Calculated properties

Crystal	Case	Functional	r(Zr–O_leaving) [angstrom]	Absolute value of the imaginary frequency [cm^-1]
the second transition state in the aqueous cleavage of the Zr-O bond of Zr(OH)3-OZr(OH)3 (a cluster model of ZrO2) by HF	1 further explicit water, etchant at 1 mol/L, a path on which the metal first binds the new group; at this point: H transfer	B3LYP-D4/C-PCM	2.012	1218